Sr₂FeSbO₆ (space group Cmmm) by r2SCAN+U -> total magnetic moment per atom 0.0 μ_B/atom
BaCuInSeS₂ (space group Cmcm) by DFT-HSE06 -> computed smallest direct gap 1.13 eV
RbIn₅S₈ (space group C2/m) by r2SCAN, on the structure from r2SCANh, of the electrons alone, at long wavelengths -> index of refraction computed with r²SCAN 2.479, Δn (r2SCAN) 0.097
KCu₆Sn₂ (space group P4/mmm) by DFT-r2SCAN -> E_form 0.0 eV atom⁻¹
W₂MoReB₄ (space group Pmm2) by DFT-r2SCAN -> density ρ 14.03 g/cc, E_compound − E_competing phases 74 meV per atom, cohesive energy Ec 7.07 eV atom⁻¹, DOS(EF) 0.39 per eV per atom
N₄Te₃ (space group Fm3̄m) by r2SCAN+rVV10 -> V/N 21 A^3/atom
Rb₅InPb₈ (space group R3̄m) by r2SCAN+rVV10 -> total magnetic moment per atom 0.0 μ_B/atom
LiSb(BO3)2 (space group Pc) by DFT-r2SCAN -> density ρ 3.67 g/cc, E_compound − E_competing phases 60 meV per atom, cohesive energy Ec 5.51 eV atom⁻¹
CsTlPdF6 (space group F-43m) by DFT-HSE06 -> total magnetic moment per atom 0.0 μ_B/atom
LiMn₂Br₆ (space group P1) by r2SCAN+rVV10 -> density ρ 4.32 g/cc, cohesive energy Ec 3.15 eV atom⁻¹, DOS(EF) 0.29 per eV per atom
Ni₂ScRuO₆ (space group R3) by r2SCAN+U -> density ρ 5.71 g/cc
EuPO4 (space group I41/amd) by DFT-PBEsol -> f → unoccupied band transition energy within Hubbard-I 9.0 eV
Cs₃InAs₂ (space group Ibam) by DFT-HSE06 -> computed VBM–CBM gap 1.2 eV
K₄Ac₇Cl₂₅ (space group P2₁/m) by DFT-r2SCAN -> E_form -2.8 eV atom⁻¹
LiDyO₂ (space group Pnma) by DFT-r2SCAN -> density ρ 6.76 g/cc, E_compound − E_competing phases -11 meV per atom
Li₂Ga₂O(BO₃)₂ (space group P2₁/m) by DFT-HSE06 -> computed smallest direct gap 5.82 eV, density ρ 3.12 g/cc, E_compound − E_competing phases 61 meV per atom
Zr₃Co (space group Pnma) by DFT-PBEsol -> density ρ 7.14 g/cc, DOS(EF) 1.39 per eV per atom; vs measured: Zr3Co (PuBr3 (BRe3) type, Cmcm): density 7.07 g/cm³
CsW₂Cl₇ (space group I4/mmm) by r2SCAN+U+rVV10 -> V/N 25 A^3/atom
Cs₂PtI₄Cl₂ (space group I4/mmm) by DFT-HSE06 -> computed smallest direct gap 1.37 eV
(C₂H₆O)(Br₂) (space group C2/c) by r2SCAN+D4 -> total magnetic moment per atom 0.0 μ_B/atom
beta-B2O3 (space group Cmc21) by DFT-HSE06 -> E_form -2.5 eV atom⁻¹; vs measured: B2O3 (hexagonal, P3121): formation enthalpy -1272 kJ/mol
FeIrCl₆ (space group P3̄1c) by r2SCAN+U+rVV10 -> V/N 22 A^3/atom
LiMg₅NiCrO₈ (space group Immm) by r2SCAN+rVV10 -> largest site-resolved magnetic moment 2.51 μB, magnetisation μ0M 0.41 T, energy gain of the FM state over the most stable alternative spin configuration 23 meV per magnetic atom
Ti₂Pb₂C (space group P6₃/mmc) by DFT-PBE (remark: metallic, and in good metals electrons carry most of the heat) -> average sound velocity vm 1.81 km s⁻¹, max. P-wave velocity VP over all directions 4.34 km s⁻¹, minimum sound velocity over all directions 1.38 km s⁻¹, characteristic acoustic impedance of the polycrystalline material 28.4 MRayl, Cahill minimum thermal conductivity κ_min at 300 K 0.49 W/(m K)